First-principles data

We ran r2SCAN on LaLuCu4 (P6/mmm) and found that its magnetic moment is 0.00 μB/atom.
We ran r2SCAN+rVV10 on Sr2Bi2S5 (P-3m1, #164) and found that its density is 5.22 g/cm³, its energy above competing phases is 57 meV/atom and its cohesive energy is 4.02 eV/atom.
When the +0.5%-strained Ru/Co3/Ag1 heterostructure is calculated with PBEsol, the strain energy of magnet and cap is 2.03 J/m².
We ran HSE06+D3 on NbS2Cl2 (C2/m, #12) and found that its formation energy is -1.20 eV/atom.
When SiO2: α-quartz with 2 H added, in charge state +2, structure e2789e is calculated with PBEsol, the energy from the start is -0.75 eV.
We ran PBE on ScS2 (Immm) and found that its formation energy is -1.50 eV/atom.
When Rh8Cu3Sn6 (C2/m, #12) (spin-paired calculation) is calculated with r2SCAN, the density is 10.49 g/cm³, the cohesive energy is 4.72 eV/atom and the states at Fermi level is 0.328 per eV per atom.
We ran r2SCAN on Ti5(CN2)N5 (Pmmm, #47) (remark: the magnetic order is undecided) and found that its largest atomic moment is 0.12 μB, its magnetisation is 0.02 T, its size of the spin polarisation at Fermi level is 11 % and its lead of parallel spins over the best other order is 3 meV per magnetic atom.